| compound | space group | case | functional | remark | result |
|---|---|---|---|---|---|
| Co-Cu-Al compound CoCuAl | F-43m, no. 216 | (110) face, 5.8 Å thin film | optB86b-vdW | - | work function 4.87 eV |
| indium oxide In2O3 | C2/m, no. 12 | (100) face, 5.8 Å thin film | r2SCAN+D3(BJ) | doubtful: it includes the strain energy of another functional's geometry | surface energy 1.09 J/m2 |
| hafnium niobium carbide HfNb3C4 | R-3m, no. 166 | V_Nb (q = 0) (site 1 of 2), pure-element reservoirs, 32-atom supercell | DFT-r2SCAN | doubtful: it includes the strain energy of another functional's geometry | formation energy 5.71 eV |
| In6P3As2Sb | P-4m2, no. 115 | V_In (q = 0) (site 2 of 3), pure-element reservoirs, 24-atom supercell | WC | doubtful: it includes the strain energy of another functional's geometry | formation energy 2.17 eV |